Computed values

* C3H4Cl2CuN2S (P21/c): r2SCAN+rVV10 conduction-band effective mass at 4° from the c axis 28 m_0, electron effective mass along the b axis 29 m_0
* C6H6CuIN2O (P21/c): r2SCAN+rVV10 electron effective mass me* along the a direction 3.6 m_0, electron effective mass along the b axis 4.7 m_0
* ordered Cs0.6Na0.4Cl (Immm): r2SCAN+rVV10 electron effective mass me* along the a direction 0.44 m_0, electron effective mass along the b axis 0.46 m_0, me* along c 0.47 m_0
* NaBi2RhO6 (R3): DFT (r2SCAN) ab-plane effective electron mass 1.2 m_0, me* along c 1.5 m_0
* C14H13N3O2 (P-1): r2SCAN+rVV10 electron effective mass at 14° from the b axis 8.9 m_0, electron mass 12° off the ab-plane normal 11 m_0, effective electron mass at 12° to the a direction 21 m_0
* ordered BaHf0.75Ti0.25O3 (Amm2): DFT (r2SCAN) me* along c 1.0 m_0, electron effective mass along the b axis 3.0 m_0
* CaGeS2 (Pmc21): DFT (r2SCAN) electron effective mass along the b axis 0.20 m_0, electron effective mass me* along the a direction 0.34 m_0, me* along c 0.49 m_0
* K2Ni2TeO6 (C2/m): r2SCAN+U electron mass 5° off the ab-plane normal 0.62 m_0, me* perpendicular to that axis 0.48 m_0
* K2NaCrO4 (I-4): r2SCAN+U ab-plane effective electron mass 12 m_0, me* along c 9.4 m_0
* Rb2PdCrS4 (Fddd): r2SCAN+rVV10 electron effective mass along the b axis 3.5 m_0, me* along c 5.2 m_0, electron effective mass me* along the a direction 9.4 m_0
* Hg(HF)2(AsF6)2 (P-1): r2SCAN+rVV10 me* at 11° from the (100) plane normal 0.96 m_0, electron effective mass at 8° from the b axis 1.0 m_0, electron mass 7° off the ab-plane normal 1.7 m_0
* orthorhombic perovskite DyCoO3: r2SCAN+U me* along c 0.94 m_0, electron effective mass me* along the a direction 0.95 m_0, electron effective mass along the b axis 9.8 m_0
* LaNI (C2/m): r2SCAN+rVV10 electron effective mass along the b axis 0.73 m_0, effective electron mass at 2° to the a direction 2.7 m_0
* C5H8N2O5 (P-1): r2SCAN+rVV10 conduction-band effective mass at 7° from the c axis 5.8 m_0, me* at 14° from the (100) plane normal 13 m_0, me* at 26° from the (010) plane normal 43 m_0
* Mg6NiFeO8 (Pmmm): r2SCAN+U electron effective mass along the b axis 1.9 m_0, electron effective mass me* along the a direction 2.0 m_0, me* along c 6.9 m_0
* Ho3NbO7 (P-1): DFT (r2SCAN) conduction-band effective mass at 7° from the c axis 1.1 m_0, me* at 10° from the (010) plane normal 2.6 m_0
* LiInUBr6 (P-31c): r2SCAN+U ab-plane effective electron mass 14 m_0, me* along c 22 m_0
* Na3NdTm2Te6 (C2/m): r2SCAN+rVV10 electron effective mass me* along the a direction 0.40 m_0, electron effective mass along the b axis 0.40 m_0, out-of-plane (⊥ ab) electron effective mass m* 0.63 m_0
* ordered Y2CSe0.5S0.5 (P-6m2): DFT (r2SCAN) ab-plane effective electron mass 0.22 m_0, me* along c 0.70 m_0
* BiCuO2 (R-3m): DFT (r2SCAN) ab-plane effective electron mass 0.42 m_0, me* along c 0.45 m_0
* MgSn5Te6 (C2/m): r2SCAN+rVV10 effective electron mass at 14° to the a direction 0.17 m_0, electron effective mass along the b axis 0.24 m_0, electron mass 14° off the ab-plane normal 0.29 m_0
* TlYIn2O6 (R3): DFT (r2SCAN) ab-plane effective electron mass 0.26 m_0, me* along c 0.30 m_0
* CsLu2Cu3Se5 (Cmcm): DFT (r2SCAN) electron effective mass me* along the a direction 0.23 m_0, electron effective mass along the b axis 1.4 m_0, me* along c 1.7 m_0
* FeAlH3 (Cmcm): r2SCAN+rVV10 me* along c 0.50 m_0, electron effective mass me* along the a direction 0.61 m_0, electron effective mass along the b axis 18 m_0